Relaxed structures from a DFT study of interstitial Ru at the 30° Shockley partial in Si (Fd-3m)

They can include metastable forms and reference structures, such as a clean host or a free molecule. Learned potentials proposed many of the starting structures, and made any amorphous part.

The defect in the dipole's cell (RuSi576), relaxed in r2SCAN:
577
Lattice="20.5541 -18.8822 0.9265 19.5229 18.8822 -0.7957 0 0 15.3992" pbc="T T T"
Si 11.995 9.026 -0.316
Si 27.569 9.824 -0.262
Si 16.501 5.887 -0.15
Si 25.383 6.674 -0.174
Si 25.363 9.022 -0.183
Si 14.235 9.806 -0.198
Si 14.259 12.172 -0.172
Si 16.551 3.531 -0.086
Si 23.226 3.533 -0.074
Si 23.173 5.885 -0.125
Si 18.726 6.668 -0.123
Si 18.707 9.024 -0.136
Si 20.93 9.807 -0.133
Si 20.939 12.164 -0.103
Si 16.499 12.954 -0.11
Si 23.158 12.95 -0.13
Si 23.192 15.306 -0.065
Si 21.018 2.742 -0.049
Si 16.551 15.315 -0.034
Si 18.796 16.107 -0.015
Si 12.379 -0.411 0.139
Si 18.913 -0.397 0.079
Si 14.551 0.388 0.066
Si 21.117 0.388 0.057
Si 25.764 -2.733 0.238
Si 12.422 -2.778 0.264
Si 28.084 -6.659 0.398
Si 10.289 -6.034 0.435
Si 10.284 -3.726 0.435
Si 30.161 -3.508 0.36
Si 30.339 -5.857 0.504
Si 8.049 -6.726 0.557
Si 5.876 -2.773 0.671
Si 5.95 -0.392 0.847
Si 32.697 -2.681 0.901
Si 3.785 0.41 0.94
Ru 30.681 -1.329 1.061
Si 39.541 -0.407 1.071
Si 37.346 0.398 1.118
Si 32.936 -0.383 1.16
Si 4.063 2.764 1.161
Si 6.331 3.53 1.241
Si 6.377 5.894 1.317
Si 33.124 3.612 1.431
Si 33.136 5.95 1.476
Si 8.626 6.647 1.517
Si 28.705 6.714 1.612
Si 28.691 9.053 1.633
Si 10.878 9.839 1.581
Si 9.184 -0.624 1.716
Si 10.95 2.693 1.679
Si 30.924 2.834 1.682
Si 13.137 5.877 1.681
Si 26.506 5.902 1.741
Si 15.358 9.027 1.741
Si 13.174 3.514 1.761
Si 26.547 3.55 1.792
Si 19.843 5.881 1.811
Si 15.368 6.665 1.76
Si 22.06 6.666 1.801
Si 22.038 9.018 1.789
Si 17.59 9.809 1.786
Si 24.254 9.801 1.752
Si 24.254 12.15 1.776
Si 17.607 12.169 1.816
Si 19.836 12.954 1.831
Si 28.682 -0.419 1.901
Si 24.475 0.395 1.934
Si 17.68 2.743 1.861
Si 24.35 2.749 1.85
Si 19.897 3.527 1.866
Si 19.884 15.312 1.903
Si 22.11 16.107 1.883
Si 15.597 -0.4 2.039
Si 22.271 -0.399 1.975
Si 11.245 0.367 2.035
Si 17.802 0.391 2.001
Si 17.96 -16.114 2.093
Si 20.187 -15.318 2.076
Si 20.24 -12.96 2.149
Si 20.182 -3.534 2.109
Si 15.726 -2.754 2.126
Si 22.4 -2.751 2.113
Si 15.825 -12.154 2.202
Si 22.47 -12.177 2.165
Si 15.824 -9.805 2.228
Si 22.489 -9.816 2.194
Si 18.04 -9.023 2.19
Si 24.723 -9.037 2.242
Si 18.018 -6.671 2.177
Si 24.719 -6.674 2.218
Si 13.571 -5.905 2.241
Si 20.236 -5.888 2.166
Si 13.527 -3.552 2.19
Si 26.949 -3.51 2.19
Si 11.388 -9.063 2.348
Si 26.952 -5.878 2.297
Si 9.169 -2.884 2.327
Si 29.202 -9.852 2.402
Si 11.376 -6.725 2.37
Si 29.208 -2.734 2.398
Si 30.942 0.579 2.358
Si 31.457 -6.66 2.483
Si 6.942 -5.956 2.5
Si 6.96 -3.618 2.546
Si 33.709 -5.916 2.679
Si 7.254 0.365 2.696
Si 33.769 -3.557 2.781
Si 36.02 -2.772 2.837
Si 2.714 -0.406 2.858
Si 0.523 0.399 2.909
Si 36.224 -0.409 3.019
Si 34.042 0.432 3.123
Si 7.476 2.706 3.149
Si 34.2 2.795 3.321
Si 32.033 6.721 3.424
Si 9.747 3.432 3.535
Si 9.753 5.824 3.477
Si 29.796 6.026 3.547
Si 11.995 9.026 3.537
Si 29.805 3.717 3.558
Si 11.989 6.646 3.579
Si 27.583 9.81 3.585
Si 14.318 2.735 3.727
Si 27.662 2.787 3.719
Si 16.495 5.882 3.701
Si 23.183 5.884 3.722
Si 18.721 6.666 3.728
Si 25.393 6.678 3.673
Si 18.707 9.023 3.712
Si 25.369 9.027 3.666
Si 14.235 9.805 3.658
Si 20.93 9.809 3.716
Si 14.258 12.171 3.687
Si 20.945 12.166 3.744
Si 16.497 12.956 3.744
Si 23.167 12.952 3.717
Si 21.028 2.743 3.799
Si 16.544 3.525 3.766
Si 23.235 3.53 3.774
Si 16.559 15.318 3.831
Si 23.214 15.31 3.78
Si 18.794 16.107 3.847
Si 18.956 -0.395 3.917
Si 25.551 -0.397 3.892
Si 14.438 0.385 3.946
Si 21.159 0.39 3.895
Si 27.738 0.421 3.858
Si 21.272 -16.115 3.994
Si 16.888 -15.304 4.044
Si 23.515 -15.322 4.019
Si 16.85 -3.538 4.049
Si 19.058 -2.749 4.022
Si 12.226 -0.429 4.045
Si 23.574 -12.963 4.093
Si 16.92 -12.949 4.11
Si 19.139 -12.166 4.083
Si 19.149 -9.81 4.112
Si 21.373 -9.029 4.115
Si 21.357 -6.671 4.099
Si 16.905 -5.89 4.103
Si 23.585 -5.893 4.126
Si 23.542 -3.535 4.055
Si 12.415 -2.775 4.121
Si 25.772 -2.745 4.082
Si 25.817 -12.19 4.159
Si 12.511 -9.83 4.244
Si 25.843 -9.823 4.181
Si 14.716 -9.026 4.163
Si 14.695 -6.677 4.154
Si 28.083 -9.045 4.3
Si 28.092 -6.668 4.253
Si 10.245 -5.914 4.292
Si 10.224 -3.553 4.298
Si 8.047 -6.726 4.407
Si 30.338 -5.883 4.387
Si 30.354 -3.517 4.353
Si 5.917 -2.792 4.513
Si 6.13 -0.43 4.634
Si 32.625 -2.746 4.679
Si 3.922 0.391 4.742
Si 30.905 0.621 4.796
Si 39.47 -0.405 4.943
Si 32.958 -0.408 5.035
Si 37.267 0.4 5.002
Si 4.081 2.755 5
Si 6.345 3.518 5.075
Si 6.384 5.886 5.159
Si 33.131 3.629 5.266
Si 33.139 5.963 5.331
Si 30.931 2.879 5.404
Si 8.631 6.642 5.363
Si 10.881 9.822 5.443
Si 10.922 2.679 5.544
Si 13.128 5.866 5.535
Si 28.7 6.723 5.509
Si 28.689 9.059 5.506
Si 13.158 3.499 5.615
Si 26.543 3.553 5.642
Si 26.501 5.905 5.596
Si 15.363 6.656 5.611
Si 22.062 6.665 5.646
Si 15.358 9.018 5.591
Si 22.038 9.018 5.636
Si 17.59 9.805 5.635
Si 24.253 9.8 5.601
Si 24.25 12.147 5.63
Si 28.976 -0.38 5.728
Si 17.685 2.744 5.707
Si 24.348 2.746 5.707
Si 19.9 3.528 5.712
Si 19.846 5.882 5.657
Si 17.612 12.165 5.662
Si 19.841 12.953 5.677
Si 19.899 15.31 5.749
Si 22.124 16.108 5.726
Si 15.631 -0.401 5.843
Si 22.259 -0.401 5.844
Si 17.827 0.392 5.82
Si 24.46 0.392 5.819
Si 20.179 -15.319 5.933
Si 17.95 -16.115 5.955
Si 20.234 -12.961 6.001
Si 22.464 -12.174 6.018
Si 22.487 -9.814 6.045
Si 18.041 -9.022 6.042
Si 18.017 -6.67 6.03
Si 20.235 -5.888 6.017
Si 13.533 -3.555 6.038
Si 20.181 -3.534 5.958
Si 15.73 -2.754 5.965
Si 22.4 -2.753 5.96
Si 11.089 0.348 5.985
Si 15.828 -12.149 6.05
Si 15.825 -9.802 6.079
Si 24.721 -9.035 6.093
Si 24.715 -6.672 6.068
Si 13.576 -5.907 6.083
Si 26.949 -5.883 6.146
Si 26.918 -3.516 6.058
Si 11.389 -9.066 6.174
Si 11.379 -6.729 6.171
Si 29.156 -2.712 6.165
Si 29.203 -9.858 6.252
Si 31.457 -6.685 6.341
Si 9.143 -2.873 6.304
Si 6.937 -5.959 6.354
Si 6.943 -3.622 6.424
Si 33.696 -5.904 6.529
Si 33.734 -3.533 6.618
Si 2.767 -0.404 6.649
Si 7.092 0.394 6.646
Si 35.996 -2.767 6.686
Si 0.57 0.4 6.711
Si 36.149 -0.401 6.929
Si 9.141 -0.621 6.959
Si 33.943 0.42 7.037
Si 7.447 2.723 7.019
Si 34.157 2.784 7.169
Si 9.746 5.827 7.331
Si 32.028 6.725 7.277
Si 9.732 3.439 7.391
Si 29.848 3.557 7.401
Si 29.829 5.915 7.396
Si 11.987 6.64 7.434
Si 11.998 9.016 7.391
Si 27.568 9.826 7.437
Si 16.502 5.884 7.549
Si 25.383 6.675 7.525
Si 25.362 9.023 7.516
Si 14.235 9.805 7.503
Si 14.261 12.174 7.528
Si 27.837 0.419 7.65
Si 14.331 2.734 7.573
Si 21.02 2.741 7.649
Si 27.66 2.767 7.56
Si 16.551 3.529 7.613
Si 23.227 3.531 7.623
Si 23.174 5.884 7.572
Si 18.726 6.667 7.576
Si 18.708 9.024 7.563
Si 20.931 9.807 7.566
Si 20.94 12.164 7.595
Si 16.503 12.951 7.589
Si 23.159 12.951 7.568
Si 23.195 15.306 7.635
Si 25.629 -0.397 7.73
Si 16.559 15.311 7.666
Si 18.801 16.106 7.687
Si 21.286 -16.116 7.837
Si 12.378 -0.411 7.838
Si 18.918 -0.398 7.774
Si 14.55 0.388 7.764
Si 21.124 0.388 7.75
Si 16.86 -15.316 7.9
Si 23.527 -15.324 7.859
Si 23.58 -12.965 7.937
Si 19.131 -12.173 7.935
Si 21.355 -6.675 7.949
Si 16.84 -3.536 7.899
Si 23.53 -3.536 7.906
Si 19.047 -2.75 7.869
Si 25.755 -2.748 7.942
Si 16.908 -12.958 7.963
Si 25.823 -12.195 8.003
Si 19.146 -9.816 7.962
Si 25.845 -9.825 8.028
Si 14.708 -9.03 8.014
Si 21.37 -9.032 7.966
Si 14.683 -6.681 8.007
Si 16.894 -5.89 7.954
Si 23.58 -5.894 7.976
Si 12.422 -2.778 7.963
Si 12.493 -9.813 8.097
Si 28.084 -9.044 8.148
Si 28.089 -6.663 8.102
Si 10.288 -6.033 8.134
Si 10.284 -3.725 8.135
Si 30.326 -5.843 8.213
Si 30.331 -3.45 8.162
Si 8.049 -6.725 8.255
Si 5.879 -2.774 8.371
Si 32.602 -2.721 8.544
Si 5.951 -0.392 8.541
Si 3.787 0.41 8.631
Si 39.55 -0.408 8.763
Si 37.359 0.397 8.812
Si 4.063 2.764 8.859
Si 6.332 3.529 8.94
Si 32.816 -0.375 8.975
Si 6.377 5.894 9.016
Si 33.114 3.61 9.136
Si 33.133 5.949 9.18
Si 8.626 6.645 9.217
Si 28.699 6.723 9.317
Si 28.688 9.06 9.335
Si 10.877 9.835 9.283
Si 9.183 -0.624 9.414
Si 10.95 2.692 9.379
Si 30.907 2.874 9.366
Si 13.139 5.872 9.383
Si 26.504 5.901 9.438
Si 15.361 9.024 9.439
Si 24.253 9.804 9.45
Si 24.348 2.748 9.549
Si 13.175 3.511 9.462
Si 26.546 3.547 9.488
Si 19.843 5.882 9.509
Si 15.37 6.663 9.459
Si 22.06 6.666 9.498
Si 22.038 9.019 9.487
Si 17.592 9.808 9.485
Si 17.61 12.168 9.515
Si 24.253 12.152 9.475
Si 19.839 12.953 9.53
Si 24.469 0.394 9.632
Si 17.68 2.743 9.56
Si 19.897 3.527 9.564
Si 19.887 15.31 9.603
Si 22.113 16.107 9.584
Si 15.596 -0.4 9.737
Si 22.266 -0.399 9.671
Si 28.827 -0.375 9.653
Si 11.244 0.366 9.735
Si 17.801 0.39 9.696
Si 17.964 -16.116 9.794
Si 20.189 -15.319 9.776
Si 20.239 -12.962 9.848
Si 20.169 -3.536 9.804
Si 15.726 -2.754 9.824
Si 22.382 -2.753 9.804
Si 15.821 -12.156 9.904
Si 22.469 -12.179 9.865
Si 15.822 -9.807 9.928
Si 22.486 -9.819 9.894
Si 18.037 -9.026 9.89
Si 24.719 -9.041 9.941
Si 18.015 -6.673 9.876
Si 24.707 -6.679 9.918
Si 13.571 -5.904 9.941
Si 20.231 -5.89 9.865
Si 13.528 -3.551 9.89
Si 26.898 -3.527 9.908
Si 11.387 -9.059 10.049
Si 26.938 -5.891 9.996
Si 9.17 -2.883 10.027
Si 29.122 -2.703 10.003
Si 30.89 0.612 9.972
Si 29.201 -9.854 10.101
Si 11.375 -6.723 10.071
Si 31.452 -6.664 10.171
Si 6.943 -5.956 10.201
Si 6.962 -3.618 10.247
Si 33.701 -5.908 10.369
Si 7.251 0.365 10.394
Si 33.74 -3.543 10.458
Si 36.01 -2.775 10.524
Si 2.726 -0.407 10.551
Si 0.541 0.4 10.598
Si 36.289 -0.419 10.73
Si 34.122 0.382 10.818
Si 7.476 2.705 10.849
Si 34.2 2.763 11.008
Si 32.027 6.721 11.123
Si 9.747 3.431 11.235
Si 9.753 5.822 11.176
Si 29.788 6.025 11.249
Si 11.996 9.023 11.233
Si 29.792 3.716 11.257
Si 11.99 6.643 11.278
Si 27.583 9.811 11.289
Si 14.319 2.733 11.428
Si 27.65 2.772 11.414
Si 16.496 5.881 11.4
Si 23.181 5.887 11.421
Si 18.722 6.665 11.427
Si 25.39 6.683 11.368
Si 18.707 9.023 11.413
Si 25.367 9.03 11.363
Si 14.235 9.807 11.351
Si 20.931 9.808 11.416
Si 14.258 12.174 11.377
Si 20.945 12.165 11.444
Si 16.497 12.953 11.442
Si 23.167 12.952 11.417
Si 27.691 0.405 11.547
Si 21.025 2.744 11.497
Si 16.545 3.524 11.465
Si 23.232 3.533 11.471
Si 16.544 15.313 11.525
Si 23.214 15.31 11.481
Si 18.787 16.106 11.541
Si 18.949 -0.396 11.613
Si 25.516 -0.394 11.601
Si 14.44 0.384 11.646
Si 21.149 0.391 11.589
Si 21.277 -16.115 11.692
Si 16.883 -15.314 11.743
Si 23.518 -15.321 11.718
Si 16.848 -3.539 11.749
Si 23.503 -3.544 11.749
Si 19.055 -2.749 11.722
Si 12.226 -0.429 11.745
Si 16.917 -12.958 11.809
Si 23.576 -12.962 11.792
Si 19.136 -12.172 11.782
Si 19.144 -9.815 11.811
Si 21.368 -9.034 11.815
Si 21.348 -6.678 11.799
Si 16.903 -5.891 11.803
Si 23.572 -5.899 11.825
Si 12.416 -2.774 11.821
Si 25.712 -2.744 11.776
Si 25.819 -12.188 11.858
Si 12.508 -9.83 11.943
Si 25.844 -9.82 11.88
Si 14.714 -9.027 11.863
Si 14.693 -6.678 11.854
Si 28.091 -6.661 11.947
Si 28.084 -9.041 11.997
Si 10.245 -5.912 11.993
Si 10.225 -3.552 11.999
Si 30.338 -3.449 11.979
Si 8.046 -6.725 12.109
Si 30.328 -5.839 12.052
Si 5.917 -2.792 12.213
Si 6.129 -0.43 12.335
Si 32.622 -2.737 12.382
Si 3.921 0.391 12.444
Si 30.931 0.601 12.433
Si 39.516 -0.409 12.639
Si 32.992 -0.406 12.717
Si 37.333 0.396 12.695
Si 4.082 2.756 12.7
Si 6.345 3.519 12.775
Si 33.132 3.619 12.95
Si 6.385 5.887 12.858
Si 33.138 5.955 13.022
Si 30.935 2.855 13.084
Si 8.631 6.643 13.062
Si 10.877 9.833 13.129
Si 10.922 2.679 13.244
Si 13.128 5.866 13.234
Si 28.701 6.716 13.215
Si 28.69 9.054 13.21
Si 13.159 3.499 13.315
Si 26.536 3.565 13.33
Si 26.496 5.912 13.29
Si 15.362 6.658 13.309
Si 22.062 6.665 13.346
Si 15.357 9.021 13.287
Si 22.037 9.018 13.337
Si 17.59 9.805 13.335
Si 24.253 9.799 13.301
Si 24.25 12.147 13.33
Si 28.971 -0.353 13.412
Si 17.685 2.744 13.407
Si 24.341 2.752 13.405
Si 19.9 3.528 13.413
Si 19.845 5.882 13.358
Si 17.61 12.165 13.363
Si 19.84 12.952 13.377
Si 19.892 15.31 13.446
Si 22.12 16.108 13.425
Si 15.631 -0.401 13.545
Si 22.23 -0.401 13.543
Si 17.827 0.392 13.521
Si 24.418 0.398 13.511
Si 20.184 -15.316 13.632
Si 17.959 -16.116 13.651
Si 20.237 -12.959 13.7
Si 15.826 -12.152 13.747
Si 22.466 -12.174 13.717
Si 22.486 -9.815 13.744
Si 18.039 -9.024 13.741
Si 18.015 -6.672 13.731
Si 20.232 -5.89 13.719
Si 13.534 -3.555 13.739
Si 20.174 -3.536 13.661
Si 26.863 -3.519 13.725
Si 15.731 -2.755 13.667
Si 22.39 -2.753 13.665
Si 11.089 0.348 13.685
Si 15.823 -9.804 13.778
Si 24.719 -9.036 13.792
Si 24.71 -6.674 13.766
Si 13.576 -5.907 13.784
Si 26.942 -5.882 13.838
Si 29.082 -2.702 13.781
Si 29.203 -9.856 13.948
Si 11.388 -9.065 13.874
Si 11.379 -6.729 13.871
Si 31.455 -6.667 14.009
Si 9.143 -2.873 14.005
Si 6.936 -5.959 14.056
Si 6.943 -3.621 14.125
Si 33.7 -5.91 14.222
Si 33.706 -3.548 14.334
Si 7.09 0.394 14.349
Si 35.983 -2.769 14.383
Si 2.773 -0.404 14.357
Si 0.578 0.399 14.422
Si 36.205 -0.406 14.595
Si 9.14 -0.621 14.66
Si 34.028 0.442 14.672
Si 7.447 2.724 14.719
Si 34.17 2.798 14.853
Si 9.746 5.828 15.03
Si 32.03 6.719 14.971
Si 9.732 3.441 15.091
Si 29.866 3.522 15.101
Si 29.838 5.89 15.095
Si 11.985 6.647 15.129
Si 27.651 2.799 15.249
Si 27.787 0.463 15.313
Si 14.331 2.735 15.273
Si 25.595 -0.385 15.408
Si 21.288 -16.115 15.537
Si 16.869 -15.305 15.594
Si 23.529 -15.323 15.559
Si 23.582 -12.963 15.637
Si 19.136 -12.167 15.633
Si 21.359 -6.671 15.649
Si 16.841 -3.537 15.602
Si 23.537 -3.531 15.608
Si 19.05 -2.75 15.575
Si 16.915 -12.951 15.66
Si 25.825 -12.193 15.703
Si 19.149 -9.811 15.662
Si 25.846 -9.822 15.727
Si 14.708 -9.032 15.713
Si 21.374 -9.028 15.666
Si 14.683 -6.682 15.707
Si 16.894 -5.89 15.654
Si 23.587 -5.889 15.678
Si 12.494 -9.817 15.794
Si 28.087 -9.042 15.845
